When the dissociation step Mo(NH2)Cl3(ad) → MoCl3(ad) + NH2(ad) on β-Mo2N(001) with mixed Mo/N termination is calculated with r²SCAN+rVV10//rev-vdW-DF2 (remark: the same calculation in rev-vdW-DF2 missed its lab check; may include the slab's own magnetism), the activation barrier from the adsorbed reactant is 1.35 eV.

We ran DFT-HSE06 on N-site As (As_N) in beta-silicon nitride (charge -3, spin 1/2, on the N site with 3 Si at a mean 1.74 Å, about C1 symmetry, nucleus: N with 3 Si at 1.70 to 1.82 Å, 4.11 Å from the atom with the most spin) (remark: this charge is never the stable one) and found that its principal ¹⁴N hyperfine value (smallest in size) is 15.6 MHz, its principal ¹⁴N hyperfine value (middle in size) is 15.7 MHz, its principal ¹⁴N hyperfine value (largest in size) is 22.4 MHz and its core-polarization part of the isotropic ¹⁴N hyperfine coupling is -1.83 MHz.